At the scalar-relativistic ωB97M-V level, an isolated system of one neutral neon atom and one neutral lutetium atom (lowest electronic state found, classical scattering by the repulsive part of the potential, by centre-of-mass energy) (remark: not checked against measurements) shows a diffusion cross section at 100 eV of 3.26 Å², a diffusion cross section at 300 eV of 1.92 Å², a diffusion cross section at 1000 eV of 1.01 Å² and a diffusion cross section at 3000 eV of 0.500 Å².

At the transition-state theory on rev-vdW-DF2//r²SCAN+rVV10 level, MoO2Cl2 adsorbed on a full inhibitor layer of aniline (bound by aniline → C6H6N* + H*; 1.4 per nm²), less one molecule per cell, on dried a-SiO₂ with strained, exposed Si sites and 1.4 free OH/nm² (1.45 nm² cell, gas at 10 Pa) (remark: not checked against measurements; one patch of a glass that a learned potential made; the slab has a lower form; with estimated vibrations) shows a log10 of the equilibrium site occupancy (fraction of sites) by the intact molecule at 400 °C, neglecting reactions of -8.9.

At the PBEsol on r²SCAN+rVV10 geometries level, an unsupported (010) nanosheet comprising 8 cationic layers of orthorhombic Pca21-HfO₂ (polar axis c, with 2 H2O taken up on each face per 26 Å² cell) (remark: not checked against measurements; sensitive to the arrangement of H) shows an absolute difference in E_vac between the top and bottom surfaces of 0.00 eV.

At the RPBE + Boltzmann transport level, orthorhombic YNi₄Si (Cmmm, no. 65) (with the a axis shorter than b) (remark: the same calculation in r2SCAN missed its lab check) shows a phonon-limited electrical resistivity along a at 295 K of 21.4 μΩ cm, an electron-phonon resistivity at 295 K along [010] of 13.1 μΩ cm, a phonon-limited electrical resistivity along c at 295 K of 16.4 μΩ cm and a phonon-limited electrical resistivity at 295 K, averaged over directions of 16.3 μΩ cm.

According to scalar-relativistic LDA, an isolated system of one neutral lithium atom and one neutral sulfur atom (lowest electronic state found, head-on collision, by centre-of-mass energy) (remark: not checked against measurements) has a closest-approach distance at 1 eV of 1.392 Å, a closest-approach distance at 3 eV of 1.302 Å, a closest-approach distance at 10 eV of 1.107 Å, a closest-approach distance at 30 eV of 0.836 Å, a closest-approach distance at 100 eV of 0.582 Å and a closest-approach distance at 300 eV of 0.397 Å.

According to DFT-r2SCAN, a carbon dangling bond (three silicon neighbors) with added hydrogen near the interface between SiO₂ and the polar faces of 4H-SiC (model 2) (1.0 Å into the 4H-SiC from interface 2, the C face, (000-1), of 4H-SiC against SiO2) (remark: one site in one model; this method missed its lab check) has a C-H bond length, charge state 0 of 1.095 Å, a harmonic C-H stretching-mode wavenumber (q = 0) of 3050 cm^-1, an anharmonic C-H stretch wavenumber, charge state 0 of 2931 cm^-1, a C-D stretch frequency in the harmonic approximation, charge state 0 of 2239 cm^-1 and an anharmonic ν(C-D), q = 0 of 2174 cm^-1.

At the rev-vdW-DF2 level, Zr(NEtMe)4 adsorbed on Ru(0001), with a quarter layer of O in hcp hollows (2×2) (coverage 0.57 per nm², intact) shows a shortest bond length between an Zr atom of the adsorbate and an O atom of the surface of 2.13 Å.

At the DFT (LDA) level, layered hexagonal GaN alloyed with La (8.33% of the cation sublattice), flat layers imposed (stress-free, one quasi-random Ga44La4N48 cell) (remark: not checked against measurements) shows a lattice constant a of 3.358 Å and a unit-cell dimension along the c axis of 4.744 Å.

At the DFT-r2SCAN level, an O atom (bonded to 2 Ga and 1 Zn; 2.42 Å from the defect) at an O vacancy (charge +2; the missing O was bonded to 2 Ga and 2 Zn; nearest metals Zn at 2.1 Å, Ga at 2.3 Å, Ga at 2.4 Å, Zn at 2.4 Å and Ga at 2.9 Å) in amorphous InGaZnO4 of low density (5.53 g/cm³) (remark: such values missed their lab check; a learned potential made the glass) shows a nuclear quadrupole coupling constant C_Q of ¹⁷O of 5.01 MHz and an electric-field-gradient (EFG) asymmetry η of 0.32.

At the rev-vdW-DF2 level, cyclo[C(CH2CH3)CH2CH2CHCHCH] adsorbed on Mo(111) (remark: this method missed its lab check) shows an Ead (negative = bound) of -2.56 eV and a formation energy w.r.t. CH₄(g) + H₂(g) of 5.06 eV.

According to DFT-r2SCAN, cubic C (Fd3̄m, no. 227) (under a constant hydrostatic pressure of 4 GPa, in tension along [100], other stresses relaxed, stress and strain counted from the hydrostatic state) (remark: not checked against measurements; approximate; only a few wavevectors were tested) has an elastic-instability-limited theoretical strength (true stress) of 216.7 GPa and a tensile engineering strain at first instability of 32.0 %.

At the rev-vdW-DF2 level, CH on Al/Sc-terminated Al₃Sc(111) in the presence of preadsorbed nitrogen (14.6 × 10¹⁴ atoms/cm²) (1.16 nm² cell) (remark: the surface itself rearranges; the layer rearranges into a lower form than its reference; the layer has a lower arrangement that the search missed; may include a further rebuilding of the surface) shows a closest C(ads)–Al(surf) contact of 1.87 Å, a closest C(ads)–Sc(surf) contact of 2.21 Å and an intra-adsorbate C–H bond length of 1.09 Å.